MS2 predicts that trigonal ZrMoSe3Te in No. 156 (+3% shear deformation between [1-100] and [0001]) has an electronic density of states near the Fermi level (within about 0.2 eV) of 0.318 states/eV per atom.

r²SCAN+SOC predicts that CdSnZn2Te4 in C2/m (+3% biaxial strain in the (010) plane, other dimensions held) has an electronic density of states near the Fermi level (within about 0.2 eV) of 0.155 states/eV per atom.